compound & method & Bader charge on the adsorbate (net) [e] & ΔΦ upon adsorption (1 adsorbate per 1.24 nm²) [eV] & wavenumber of the stiffest harmonic adsorbate mode [cm⁻¹] \\
\hline
CNH$_2$ adsorbate on the silicon-terminated (112) face of tetragonal-phase WSi$_2$ & rev-vdW-DF2 & -1.42 & -0.35 & 3498 \\